{"compound": "Au6Ag2In", "space_group": "C2/m", "method": "r2SCAN", "computed energy gap [eV]": 0.00}
{"compound": "Y6Al2O", "space_group": "Fm-3m", "system": "Ge-on-Al substitution, 12.5% Ge doping", "method": "r2SCAN", "cell length a [Å]": 9.548, "mean distance between the dopant and its 12 nearest neighbours [Å]": 3.365, "change in cell volume per atom [%]": -0.527}
{"compound": "YRh4CuGa2", "space_group": "P4/mmm", "system": "Cd-on-Ga substitution (14-fold site), 1-in-8 replacement", "method": "MACE-MPA-0 (machine-learned potential)", "substitution energy [eV]": 1.03}
{"compound": "ZrAuZn2", "space_group": "F-43m", "system": "Cd-on-Zn substitution (next to 4 Au and 4 Zn), 1-in-16 replacement", "method": "HSE06", "remark": "doubtful: it includes the strain energy of another functional's geometry", "substitution energy [eV]": 0.15}
{"compound": "Sc3In2Ga2N7", "space_group": "R3m", "system": "Si-on-N substitution (site 3 of 7), 4.76% Si doping", "method": "HSE06", "net μ_spin per cell [μB]": 1, "largest local magnetic moment (spin contribution) [μB]": 0.242}
{"compound": "Ag6NbSbSe6Te2", "space_group": "R3m", "method": "HSE06", "calculated density [g/cm3]": 4.768, "average distance from each atom to its closest neighbor [Å]": 2.555, "cell length a [Å]": 9.380, "c lattice constant [Å]": 21.81, "mean Nb–neighbor distance (10 nearest neighbors) [Å]": 2.880, "mean Sb–neighbor distance (10 nearest neighbors) [Å]": 3.055}
{"compound": "Cr2Ta2C3", "space_group": "P-1", "system": "W-on-Ta substitution, 1-in-10 replacement", "method": "HSE06", "substitution energy [eV]": 1.85}
{"compound": "La3Sn4Bi", "space_group": "I4/mcm", "system": "neutral La monovacancy (8-fold site), pure-element reservoirs, 32-atom supercell", "method": "LDA", "remark": "doubtful: it includes the strain energy of another functional's geometry", "formation energy E_f [eV]": 2.73}
{"compound": "α-SrCN2", "system": "Ba-on-Sr substitution, 1-in-8 replacement", "method": "r2SCAN-L", "computed widest band gap in the vicinity of the Fermi level [eV]": 3.588, "computed energy separation between the highest filled and lowest empty states [eV]": 3.588}
{"compound": "RbGeF2Cl", "space_group": "P21/m", "system": "neutral Ar interstitial, pure-element reservoirs, 40-atom supercell", "method": "LDA", "remark": "doubtful: it includes the strain energy of another functional's geometry", "formation energy E_f [eV]": 0.33}
{"compound": "SrTiF6(001) slab", "space_group": "Fm-3m", "system": "12.8 Å thin film", "method": "optB88-vdW", "remark": "doubtful: it includes the strain energy of another functional's geometry", "γ_surf [J m-2]": 0.34}
{"compound": "Ca2Ga2Al5", "space_group": "P4/mmm", "system": "neutral Al vacancy (12-fold site), 36-atom cell", "method": "LDA", "near-Fermi-level density of states (DOS, window half-width ≈ 0.4 eV) [states/eV per atom]": 0.335}